Shear displacement of 1/2[1-10] across the (111) slip plane in BeTe (space group F-43m, cubic) (glide-set plane) was studied in LDA on r2SCAN geometries (remark: not checked against measurements), where its unstable stacking fault energy (also relaxed sideways) equals 962 mJ/m². Glide by [001] on the (110) slip plane of O2Ti (space group P4_2/mnm, tetragonal) (glide plane in the 0.71 Å interlayer gap) was studied in LDA on r2SCAN geometries (remark: not checked against measurements), where its unstable stacking fault energy (relaxed only along the normal) equals 1506 mJ/m². Shear displacement of 1/6[11-2] across the (111) slip plane in C (space group Fd-3m, cubic) (glide set, electron-doped to 2×10²⁰ e⁻/cm³) was studied in PBEsol on r2SCAN geometries (remark: not checked against measurements), where its unstable stacking fault energy (relaxed only along the normal) equals 5433 mJ/m² and its fault energy after the whole slip (relaxed only along the normal) equals 259 mJ/m². Within RPBE on r2SCAN geometries, shear displacement of 1/3[-12-10] across the (10-10) slip plane in Os (space group P6_3/mmc, hexagonal) (stretched by 3% perpendicular to the plane, with the work term for that constant stress included) (remark: not checked against measurements) is found to have a unstable stacking fault energy (relaxed only along the normal) of 984 mJ/m². Shear displacement of 1/2[1-10] across the (111) slip plane in Si (space group Fd-3m, cubic) (on the shuffle plane, slip plane compressed equibiaxially by 2%) was studied in PBEsol on r2SCAN geometries (remark: not checked against measurements), where its unstable stacking fault energy (also relaxed sideways) equals 1273 mJ/m². Shear displacement of 1/2[1-10] across the (111) slip plane in AsIn (space group F-43m, cubic) (on the shuffle plane, slip plane compressed equibiaxially by 2%) was studied in HSE06 on r2SCAN geometries (remark: not checked against measurements; the cell has little or no gap), where its unstable stacking fault energy (also relaxed sideways) equals 771 mJ/m². Shear displacement of 1/6[11-2] across the (111) slip plane in Pb (space group Fm-3m, cubic) (generalized planar fault energy path for twinning, starting from an existing ISF, slip on the adjacent plane) was studied in LDA on r2SCAN geometries (remark: not checked against measurements), where its unstable stacking fault energy (relaxed only along the normal, relative to the perfect crystal) equals 70.7 mJ/m² and its fault energy after the whole slip (relaxed only along the normal, relative to the perfect crystal) equals 45.5 mJ/m². Within LDA on r2SCAN geometries, shear displacement of 1/2[1-11] across the (110) slip plane in MoSi2 (space group I4/mmm, tetragonal) (glide-plane interlayer distance 2.25 Å, biaxially stretched by 2% parallel to the slip plane) (remark: not checked against measurements) is found to have a unstable stacking fault energy (relaxed only along the normal) of 2275 mJ/m².